DFT results

Task: estimate the r²SCAN result for InPdMg$_5$ (P4/mmm, no. 123).
Answer: length of lattice vector a 4.572 Å and length of lattice vector c 7.072 Å